PBEsol run on MgScNb₃VN₆ [P6₃22, #182] finished: E_form = -1.45 eV atom⁻¹